Calculated properties

PBE+D3(BJ) run on HfZrS4 (space group P-3m1, trigonal), -2.4% uniaxial strain along [1-100] finished: atomic volume = 21.3 Å^3/atom
GFN1-xTB (tight binding) run on CoNi2Si6 (space group P-3m1), -1.5% biaxial strain in the (0001) plane finished: atomic volume = 14.3 Å^3/atom